Calculated properties

| Crystal | Symmetry | Case | Theory | Remark | Result |
|---|---|---|---|---|---|
| alpha-quartz SiO$_2$ | - | Al atom occupying a Si lattice site next to a Cu interstitial, charge +1, spin 1/2, about C1 symmetry, nucleus: O with 2 Si at 1.68 Å and 1 Cu at 1.92 Å, 1.92 Å from the atom with the most spin | DFT-HSE06 | - | ¹⁷O isotropic hyperfine coupling constant -25.2 MHz; anisotropic ¹⁷O hyperfine coupling constant b (A∥ = a + 2b) -7.04 MHz; ¹⁷O NQCC 5.20 MHz; EFG asymmetry parameter η 0.59; net spin within the atom's Voronoi cell 0.035 electrons; l = 0 projected spin population in the atom's PAW sphere 0.003 electrons |
| wurtzite ZnO | No. 186 | Cu atom occupying a Zn lattice site next to a vacant Zn site, charge -1, spin 1, about Cs symmetry, nucleus: O with 1 Cu at 1.82 Å and 2 Zn at 1.94 Å, 1.82 Å from the atom with the most spin | DD-PBE0 on HSE06 geometries | - | ¹⁷O isotropic hyperfine coupling constant -17.0 MHz; anisotropic ¹⁷O hyperfine coupling constant b (A∥ = a + 2b) -28.2 MHz; ¹⁷O NQCC -5.09 MHz; net spin within the atom's Voronoi cell 0.408 electrons |
| monoclinic HfO2 | P21/c | As on Hf's site, charge -2, spin 1/2, about C1 symmetry, nucleus: O with 2 Hf at 1.96 to 1.97 Å, 2.6 Å from the atom with the most spin | r²SCAN on HSE06 geometries | this charge is never the stable one; in a test radical the isotropic part was over 25% off the all-electron value | ¹⁷O isotropic hyperfine coupling constant -33.5 MHz; anisotropic ¹⁷O hyperfine coupling constant b (A∥ = a + 2b) -5.07 MHz |
| α-Al$_2$O$_3$ | - | Fe atom occupying an Al lattice site, charge +2, spin 3/2, about C3 symmetry, nucleus: O with 3 Al at 1.90 to 2.03 Å and 1 Fe at 1.91 Å, 1.91 Å from the atom with the most spin, mean of 3 alike | DFT-HSE06 | - | ¹⁷O isotropic hyperfine coupling constant -2.55 MHz; anisotropic ¹⁷O hyperfine coupling constant b (A∥ = a + 2b) 4.37 MHz; ¹⁷O NQCC -5.70 MHz; EFG asymmetry parameter η 0.53; net spin within the atom's Voronoi cell -0.043 electrons; l = 1 component of the spin population in the atom's PAW sphere -0.042 electrons |
| rutile TiO2 | P42/mnm | Al on Ti's site, charge 0, spin 1/2, about C1 symmetry, nucleus: O with 1 Al at 1.95 Å and 2 Ti at 2.16 to 2.17 Å, with the most spin | r²SCAN on HSE06 geometries | in a test radical the isotropic part was over 25% off the all-electron value | ¹⁷O isotropic hyperfine coupling constant -97.5 MHz; anisotropic ¹⁷O hyperfine coupling constant b (A∥ = a + 2b) -118 MHz |
| bixbyite In2O3 | Ia-3 | Ti on In's site next to interstitial O, charge 0, spin 1/2, on the In site with 6 O at a mean 2.19 Å, about C1 symmetry, nucleus: O with 1 Ti at 1.85 Å, 1 O at 2.04 Å and 1 In at 2.15 Å, part of the defect and with the most spin | DD-PBE0 on HSE06 geometries | this charge is never the stable one | ¹⁷O isotropic hyperfine coupling constant -47.9 MHz; anisotropic ¹⁷O hyperfine coupling constant b (A∥ = a + 2b) -85.7 MHz; ¹⁷O NQCC -7.40 MHz; net spin within the atom's Voronoi cell 0.536 electrons |
| hafnon (HfSiO$_4$) | - | B atom occupying a Si lattice site, charge +1, spin 1, about C2v symmetry, nucleus: O with 1 B at 1.41 Å and 2 Hf at 2.17 to 2.28 Å, 2.46 Å from the atom with the most spin, mean of 2 alike | DFT-HSE06 | a lower, rearranged state exists | ¹⁷O isotropic hyperfine coupling constant -4.83 MHz; anisotropic ¹⁷O hyperfine coupling constant b (A∥ = a + 2b) 4.51 MHz; ¹⁷O NQCC -4.16 MHz; EFG asymmetry parameter η 0.61; net spin within the atom's Voronoi cell 0.101 electrons; l = 0 projected spin population in the atom's PAW sphere 0.002 electrons |
| rock-salt MgO | - | vacant O site, charge +1, spin 1/2, about Oh symmetry, nucleus: O with 6 Mg at 2.09 to 2.11 Å, 4.65 Å from the atom with the most spin, mean of 12 alike | DD-PBE0 on HSE06 geometries | - | ¹⁷O isotropic hyperfine coupling constant -0.97 MHz; anisotropic ¹⁷O hyperfine coupling constant b (A∥ = a + 2b) -0.12 MHz; ¹⁷O NQCC -0.06 MHz; net spin within the atom's Voronoi cell 0.001 electrons |
| InGaZnO4 | P2/m | Hf on In's site next to a vacancy of In, Ga and Zn ordered in rows, charge -1, spin 1/2, on the In site with 6 O at a mean 2.19 Å and the In site with 6 O at a mean 2.19 Å, about C1 symmetry, nucleus: O with 1 Zn at 2.02 Å and 2 In at 2.23 Å, with the most spin | r²SCAN on HSE06 geometries | in a test radical the isotropic part was over 25% off the all-electron value | ¹⁷O isotropic hyperfine coupling constant -93.0 MHz; anisotropic ¹⁷O hyperfine coupling constant b (A∥ = a + 2b) -116 MHz |
| zircon (ZrSiO$_4$) | - | vacant Zr site, charge +1, spin 1/2, about C1 symmetry, nucleus: O with 2 O at 1.42 to 1.43 Å, part of the defect, 2.97 Å from the atom with the most spin | r²SCAN on HSE06 geometries | the state is in doubt; in a test radical the isotropic part was over 25% off the all-electron value | ¹⁷O isotropic hyperfine coupling constant 0.57 MHz; anisotropic ¹⁷O hyperfine coupling constant b (A∥ = a + 2b) -0.38 MHz |
| monoclinic ZrO$_2$ | - | N interstitial, charge 0, spin 1/2, about C1 symmetry, nucleus: O with 1 N at 1.38 Å and 3 Zr at 2.18 to 2.35 Å, 1.38 Å from the atom with the most spin | DFT-HSE06 | this charge is never the stable one | ¹⁷O isotropic hyperfine coupling constant -21.5 MHz; anisotropic ¹⁷O hyperfine coupling constant b (A∥ = a + 2b) -37.7 MHz; ¹⁷O NQCC -9.44 MHz; EFG asymmetry parameter η 0.29; net spin within the atom's Voronoi cell 0.201 electrons; l = 0 projected spin population in the atom's PAW sphere 0.004 electrons |
| ordered Hf$_{0.5}$Zr$_{0.5}$O$_2$ | No. 7 | Fe atom occupying a Hf lattice site, polar orthorhombic phase, Hf and Zr in alternate (001) planes, charge 0, spin 3, about C1 symmetry, nucleus: O with 2 Zr at 2.02 to 2.15 Å and 1 Fe at 2.03 Å, 2.03 Å from the atom with the most spin | DD-PBE0 on HSE06 geometries | a lower, rearranged state exists | ¹⁷O isotropic hyperfine coupling constant -10.1 MHz; anisotropic ¹⁷O hyperfine coupling constant b (A∥ = a + 2b) -2.64 MHz; net spin within the atom's Voronoi cell 0.131 electrons |